{"compound": "HgZnSeTe", "space_group": "R3m", "system": "neutral antisite Zn on the Hg sublattice (next to 3 Se and 1 Te), 32-atom cell, from the pure elements", "method": "DFT (r2SCAN)", "formation energy [eV]": -0.9}
{"compound": "PtNi2Sn4", "space_group": "R-3m", "system": "neutral vacancy on the Sn sublattice (10-fold site), 28-atom cell, from the pure elements", "method": "hybrid DFT (HSE06)", "remark": "doubtful: it includes the strain energy of another functional's geometry", "formation energy [eV]": 1.5}
{"compound": "LaCoC", "space_group": "P42/mmc", "system": "neutral C vacancy, 24-atom cell, from the pure elements", "method": "r2SCAN+rVV10", "formation energy [eV]": 1.0}
{"compound": "Rb3PoH", "space_group": "R-3m", "system": "neutral O at an interstitial site, 35-atom cell, from the pure elements", "method": "DFT (LDA)", "remark": "doubtful: it includes the strain energy of another functional's geometry", "formation energy [eV]": -0.9}
{"compound": "Au3Cu5Sn8", "space_group": "P3m1", "system": "neutral vacancy on the Sn sublattice (site 6 of 8), 48-atom cell, from the pure elements", "method": "DFT-PBEsol", "formation energy [eV]": 1.5}
{"compound": "MgTiPtPd", "space_group": "F-43m", "system": "neutral vacancy on the Pt sublattice, 32-atom cell, from the pure elements", "method": "hybrid DFT (HSE06)", "remark": "doubtful: it includes the strain energy of another functional's geometry", "formation energy [eV]": 2.7}
{"compound": "ordered Zr0.4Ti0.6C", "space_group": "R-3m", "system": "neutral vacancy on the Ti sublattice (site 2 of 2), 40-atom cell, from the pure elements", "method": "MACE-MPA-0 (machine-learned potential)", "formation energy [eV]": 7.9}
{"compound": "Y3Ru3Zn8", "space_group": "C2/m", "system": "neutral Ru self-interstitial, 28-atom cell, from the pure elements", "method": "hybrid DFT (HSE06)", "remark": "doubtful: it includes the strain energy of another functional's geometry", "formation energy [eV]": 0.9}
{"compound": "MgZrGe2O7", "space_group": "C2", "system": "neutral H interstitial, 33-atom cell, from the pure elements", "method": "MACE-MPA-0 (machine-learned potential)", "formation energy [eV]": 2.0}
{"compound": "CoCrFeO4", "space_group": "Imma", "system": "neutral Co-on-Cr antisite, 28-atom cell, from the pure elements", "method": "DFT (r2SCAN)", "remark": "not the ground state", "formation energy [eV]": 3.1}
{"compound": "Pt2Ni2GeSi", "space_group": "P4mm", "system": "neutral antisite Ni on the Pt sublattice (next to 1 Ge, 4 Ni, 4 Pt and 4 Si), 24-atom cell, from the pure elements", "method": "DFT (r2SCAN)", "formation energy [eV]": 0.6}
{"compound": "ZrPtPd2", "space_group": "P4/mmm", "system": "neutral Pd-on-Zr antisite, 32-atom cell, from the pure elements", "method": "PET-MAD-S 1.6 (machine-learned potential)", "formation energy [eV]": 2.6}
{"compound": "H8CdC4N6S4", "space_group": "P-1", "system": "neutral antisite S on the C sublattice (2-fold site), 46-atom cell, from the pure elements", "method": "r2SCAN+D3(BJ)", "formation energy [eV]": 1.1}
{"compound": "LaAu2Ge2", "space_group": "P4/nmm", "system": "neutral O at an interstitial site, 40-atom cell, from the pure elements", "method": "DFT-PBEsol", "formation energy [eV]": -2.0}
{"compound": "HfWMo2Si8", "space_group": "Cmmm", "system": "neutral H at an interstitial site, 24-atom cell, from the pure elements", "method": "MACE-MPA-0 (machine-learned potential)", "formation energy [eV]": 0.5}
{"compound": "InGa2Al3P6", "space_group": "P3m1", "system": "neutral vacancy on the In sublattice, 48-atom cell, from the pure elements", "method": "DFT-PBEsol", "remark": "doubtful", "formation energy [eV]": 3.4}
{"compound": "RbGaBiH", "space_group": "P3m1", "system": "neutral vacancy on the Ga sublattice, 36-atom cell, from the pure elements", "method": "BEEF-vdW", "remark": "doubtful: it includes the strain energy of another functional's geometry", "formation energy [eV]": 1.2}
{"compound": "WSTe", "system": "neutral Te vacancy in a sheet, 48-atom cell, from the pure elements", "method": "DFT (r2SCAN)", "formation energy [eV]": 1.6}
{"compound": "Ti2RuRh", "space_group": "Fm-3m", "system": "neutral vacancy on the Ru sublattice, 32-atom cell, from the pure elements", "method": "DFT (LDA)", "remark": "doubtful: it includes the strain energy of another functional's geometry", "formation energy [eV]": 2.1}
{"compound": "Ga7P4AsSb2", "space_group": "Cm", "system": "neutral antisite As on the Sb sublattice (site 2 of 2), 28-atom cell, from the pure elements", "method": "MS0", "remark": "doubtful: it includes the strain energy of another functional's geometry", "formation energy [eV]": -0.6}
{"compound": "TiNbWAl", "space_group": "F-43m", "system": "neutral antisite W on the Ti sublattice, 32-atom cell, from the pure elements", "method": "DFT (r2SCAN)", "formation energy [eV]": 1.4}
{"compound": "WCr2", "space_group": "Fd-3m", "system": "neutral antisite Cr on the W sublattice, 24-atom cell, Cr-rich", "method": "optPBE-vdW", "formation energy [eV]": 0.8}
{"compound": "Ti12AgIn3", "space_group": "P4/mmm", "system": "neutral vacancy on the Ti sublattice (site 1 of 5), 32-atom cell, from the pure elements", "method": "DFT (r2SCAN)", "formation energy [eV]": 1.5}
{"compound": "Cd2Zn2SSe3", "space_group": "Amm2", "system": "neutral Cd vacancy, 32-atom cell, from the pure elements", "method": "hybrid DFT (HSE06)", "remark": "doubtful: it includes the strain energy of another functional's geometry", "formation energy [eV]": 4.2}